[MACE-MPA-0 (machine-learned potential)] Zr2VN2 in C2/m, (110) surface, 8.2 Å film: γ_surf = 2.17 J/m²